Calculated properties

DFT (r2SCAN) gives a neutral missing Mo atom ($\mathrm{V_{Mo}}$) (site 4 of 4) in tetragonal Nb$_2$Mo$_3$ in P4/mmm (periodic cell with 40 atoms) an average outward displacement of the defect's nearest neighbors of -0.022 angstrom and a maximum displacement of a host atom from its unrelaxed position of 0.030 angstrom. DFT (r2SCAN) predicts that a neutral Ta antisite on the W site ($\mathrm{Ta_{W}}$) in rhombohedral Ta$_2$NbWC$_3$ in R3m (periodic cell with 28 atoms) has an average outward displacement of the defect's nearest neighbors of 0.022 angstrom and a maximum displacement of a host atom from its unrelaxed position of 0.024 angstrom. DFT (r2SCAN) gives a neutral missing Ba atom ($\mathrm{V_{Ba}}$) (site 1 of 2) in trigonal Ba$_3$Sc$_2$WO$_9$ in P$\bar{3}$m1 (periodic cell with 30 atoms) an average outward displacement of the defect's nearest neighbors of 0.032 angstrom and a maximum displacement of a host atom from its unrelaxed position of 0.080 angstrom. DFT (r2SCAN) gives a neutral Bi vacancy in In2SbBi in I-42d (32-atom cell) an average outward displacement of the defect's nearest neighbors of -0.586 angstrom and a maximum displacement of a host atom from its unrelaxed position of 0.622 angstrom. DFT (r2SCAN) predicts that a neutral La vacancy (next to 3 Bi and 3 Te) in La8Bi3Te4Se in R-3m (32-atom cell) has an average outward displacement of the defect's nearest neighbors of -0.058 angstrom and a maximum displacement of a host atom from its unrelaxed position of 0.090 angstrom. DFT (r2SCAN) predicts that a neutral Ti vacancy (site 2 of 2) in Ti2Co2Cu2GaAl in P-4m2 (32-atom cell) has an average outward displacement of the defect's nearest neighbors of -0.411 angstrom and a maximum displacement of a host atom from its unrelaxed position of 0.937 angstrom. DFT (r2SCAN) gives a neutral missing Ru atom ($\mathrm{V_{Ru}}$) (next to 6 Ru and 8 Ti) in tetragonal ScTi$_2$Ru$_3$ in P4/mmm (periodic cell with 54 atoms) an average outward displacement of the defect's nearest neighbors of -0.015 angstrom and a maximum displacement of a host atom from its unrelaxed position of 0.040 angstrom. DFT (r2SCAN) predicts that a neutral missing In atom ($\mathrm{V_{In}}$) (site 1 of 2) in tetragonal ordered In$_{0.75}$Ga$_{0.25}$P in P$\bar{4}$m2 (periodic cell with 32 atoms) has an average outward displacement of the defect's nearest neighbors of -0.149 angstrom and a maximum displacement of a host atom from its unrelaxed position of 0.194 angstrom. DFT (r2SCAN) predicts that a neutral missing Mg atom ($\mathrm{V_{Mg}}$) (next to 4 Ca and 4 La) in tetragonal Ca$_3$Mg$_4$La in P4/mmm (periodic cell with 32 atoms) has an average outward displacement of the defect's nearest neighbors of -0.144 angstrom and a maximum displacement of a host atom from its unrelaxed position of 0.312 angstrom. DFT (r2SCAN) gives a neutral Ga antisite on the Sb site ($\mathrm{Ga_{Sb}}$) (site 3 of 4) in monoclinic InGa$_6$P$_3$Sb$_4$ in Cm (periodic cell with 42 atoms) an average outward displacement of the defect's nearest neighbors of -0.164 angstrom and a maximum displacement of a host atom from its unrelaxed position of 0.180 angstrom. DFT-PBEsol predicts that a neutral Fe-on-Si antisite in UFeSi in Pnma (24-atom cell) has an average outward displacement of the defect's nearest neighbors of 0.179 angstrom and a maximum displacement of a host atom from its unrelaxed position of 0.503 angstrom. DFT (r2SCAN) predicts that a neutral missing Ti atom ($\mathrm{V_{Ti}}$) in tetragonal KLaTi$_2$O$_6$ in P4/mmm (periodic cell with 40 atoms) has an average outward displacement of the defect's nearest neighbors of 0.113 angstrom and a maximum displacement of a host atom from its unrelaxed position of 0.230 angstrom. DFT (r2SCAN) predicts that a neutral Si vacancy (next to 3 C) in Si7C4Ge3 in R3 (42-atom cell) has an average outward displacement of the defect's nearest neighbors of 0.068 angstrom and a maximum displacement of a host atom from its unrelaxed position of 2.042 angstrom. DFT-PBEsol gives a neutral Mo-on-Se antisite (3-fold site) in Chevrel phase CeMo6Se8 in R-3 (30-atom cell) (remark: doubtful) an average outward displacement of the defect's nearest neighbors of -0.044 angstrom and a maximum displacement of a host atom from its unrelaxed position of 0.325 angstrom. DFT (r2SCAN) predicts that a neutral Cs antisite on the Rb site ($\mathrm{Cs_{Rb}}$) (site 2 of 2) in rhombohedral CsRb$_2$YI$_6$ in R3 (periodic cell with 30 atoms) has an average outward displacement of the defect's nearest neighbors of 0.064 angstrom and a maximum displacement of a host atom from its unrelaxed position of 0.330 angstrom. DFT (r2SCAN) gives a neutral missing Cd atom ($\mathrm{V_{Cd}}$) in rhombohedral ordered Mg$_{0.25}$Cd$_{0.25}$Zn$_{0.5}$O in R3m (periodic cell with 32 atoms) an average outward displacement of the defect's nearest neighbors of 0.117 angstrom and a maximum displacement of a host atom from its unrelaxed position of 0.125 angstrom. DFT (r2SCAN) predicts that a neutral missing In atom ($\mathrm{V_{In}}$) (site 3 of 3) in orthorhombic MgSc$_4$In$_3$ in Pmma (periodic cell with 32 atoms) has an average outward displacement of the defect's nearest neighbors of -0.046 angstrom and a maximum displacement of a host atom from its unrelaxed position of 0.256 angstrom. r²SCAN+rVV10 predicts that a neutral missing S atom ($\mathrm{V_{S}}$) (site 2 of 3) in trigonal TiMn$_2$S$_6$ in P$\bar{3}$m1 (periodic cell with 36 atoms) has an average outward displacement of the defect's nearest neighbors of 0.134 angstrom and a maximum displacement of a host atom from its unrelaxed position of 0.228 angstrom. DFT (r2SCAN) gives a neutral Ga antisite on the Sb site ($\mathrm{Ga_{Sb}}$) (site 4 of 7) in monoclinic In$_3$Ga$_2$Al$_2$Sb$_7$ in Cm (periodic cell with 42 atoms) an average outward displacement of the defect's nearest neighbors of -0.184 angstrom and a maximum displacement of a host atom from its unrelaxed position of 0.282 angstrom. DFT (r2SCAN) predicts that a neutral missing As atom ($\mathrm{V_{As}}$) (site 2 of 4) in orthorhombic Ga$_7$P$_3$As$_4$ in Imm2 (periodic cell with 28 atoms) has an average outward displacement of the defect's nearest neighbors of -0.187 angstrom and a maximum displacement of a host atom from its unrelaxed position of 0.904 angstrom. DFT (r2SCAN) gives a neutral Au antisite on the Sn site ($\mathrm{Au_{Sn}}$) in cubic AuCu$_4$Sn in F$\bar{4}$3m (periodic cell with 24 atoms) an average outward displacement of the defect's nearest neighbors of -0.026 angstrom and a maximum displacement of a host atom from its unrelaxed position of 0.050 angstrom. DFT (r2SCAN) predicts that a neutral missing Te atom ($\mathrm{V_{Te}}$) in trigonal Y$_3$AsTe$_2$ in P$\bar{3}$m1 (periodic cell with 54 atoms) has an average outward displacement of the defect's nearest neighbors of -0.207 angstrom and a maximum displacement of a host atom from its unrelaxed position of 0.349 angstrom. DFT (r2SCAN) predicts that a neutral missing Pb atom ($\mathrm{V_{Pb}}$) (site 5 of 7) in monoclinic Pb$_7$SSe$_5$Te in Cm (periodic cell with 42 atoms) has an average outward displacement of the defect's nearest neighbors of 0.087 angstrom and a maximum displacement of a host atom from its unrelaxed position of 0.134 angstrom. DFT (r2SCAN) gives a neutral missing H atom ($\mathrm{V_{H}}$) in cubic CsB$_3$H$_3$ in Fm$\bar{3}$m (periodic cell with 28 atoms) an average outward displacement of the defect's nearest neighbors of 0.029 angstrom and a maximum displacement of a host atom from its unrelaxed position of 0.029 angstrom. DFT (r2SCAN) predicts that a neutral missing Ni atom ($\mathrm{V_{Ni}}$) in hexagonal TiNiSi in P$\bar{6}$2m (periodic cell with 27 atoms) has an average outward displacement of the defect's nearest neighbors of -0.009 angstrom and a maximum displacement of a host atom from its unrelaxed position of 0.082 angstrom. DFT (r2SCAN) gives a neutral N vacancy (site 4 of 8) in In2Ga3Al3N8 in Cm (32-atom cell) an average outward displacement of the defect's nearest neighbors of 0.057 angstrom and a maximum displacement of a host atom from its unrelaxed position of 0.128 angstrom. DFT (r2SCAN) gives a neutral N vacancy (site 2 of 2) in In6N2P3Sb in Pm (24-atom cell) an average outward displacement of the defect's nearest neighbors of 0.098 angstrom and a maximum displacement of a host atom from its unrelaxed position of 0.600 angstrom. DFT (r2SCAN) gives a neutral missing Sr atom ($\mathrm{V_{Sr}}$) in cubic Sr$_2$Ca$_6$IrPd in Fm$\bar{3}$m (periodic cell with 30 atoms) an average outward displacement of the defect's nearest neighbors of -0.050 angstrom and a maximum displacement of a host atom from its unrelaxed position of 0.075 angstrom. r²SCAN+rVV10 gives a neutral In antisite on the Sb site ($\mathrm{In_{Sb}}$) (site 3 of 5) in trigonal InSb$_5$Te$_9$ in P3m1 (periodic cell with 45 atoms) an average outward displacement of the defect's nearest neighbors of -0.050 angstrom and a maximum displacement of a host atom from its unrelaxed position of 0.059 angstrom. DFT (r2SCAN) predicts that a neutral missing Pd atom ($\mathrm{V_{Pd}}$) (12-fold site) in hexagonal CaPd$_3$Ge$_2$ in P6$_3$/mmc (periodic cell with 36 atoms) has an average outward displacement of the defect's nearest neighbors of -0.031 angstrom and a maximum displacement of a host atom from its unrelaxed position of 0.237 angstrom. DFT (r2SCAN) predicts that a neutral missing Hf atom ($\mathrm{V_{Hf}}$) (next to 6 N) in trigonal Hf$_2$Nb$_4$CN$_5$ in P3m1 (periodic cell with 48 atoms) has an average outward displacement of the defect's nearest neighbors of 0.066 angstrom and a maximum displacement of a host atom from its unrelaxed position of 0.075 angstrom. DFT (r2SCAN) predicts that a neutral missing In atom ($\mathrm{V_{In}}$) in tetragonal In$_2$AlPAs$_2$ in I$\bar{4}$m2 (periodic cell with 30 atoms) has an average outward displacement of the defect's nearest neighbors of -0.243 angstrom and a maximum displacement of a host atom from its unrelaxed position of 0.309 angstrom.